First-principles data

The recoil ejection of SiCl3 from the surface of Si0.5Ge0.5(100)-(2×1), with one H on each dimer atom, then modified (added HCl: 4.9 per nm²) (kick along the outward normal to the group SiCl3 as a whole, which has 1 Si-Ge bond to the surface and whose Si lies 1.18 Å below the highest atom, 1.22 nm² cell at 0 K, one trajectory after a recoil of 3.918 eV) was studied in r2SCAN molecular dynamics, where its restoring force on SiCl$_3$ at 22.79 fs equals 1.88 eV/Å, its restoring force on SiCl$_3$ at 46.99 fs equals 1.93 eV/Å, its restoring force on SiCl$_3$ at 77.79 fs equals 1.81 eV/Å, its restoring force on SiCl$_3$ at 121.79 fs equals 1.47 eV/Å and its restoring force on SiCl$_3$ at 200.99 fs equals 0.50 eV/Å.
The recoil ejection of SiCl3 from the surface of H-passivated Si(111) (initially one H per top-layer Si) with HCl added at a coverage of 3.5 nm⁻² (kick along the outward normal to the group SiCl3 as a whole, which has 1 Si-Si bond to the surface and whose Si lies 1.10 Å below the highest atom, 1.15 nm² cell at 0 K, one trajectory after a recoil of 3.779 eV) was studied in r2SCAN molecular dynamics, where its restoring force on SiCl$_3$ at 22.79 fs equals 1.85 eV/Å, its restoring force on SiCl$_3$ at 49.19 fs equals 2.05 eV/Å, its restoring force on SiCl$_3$ at 82.19 fs equals 2.01 eV/Å and its restoring force on SiCl$_3$ at 137.19 fs equals 1.39 eV/Å.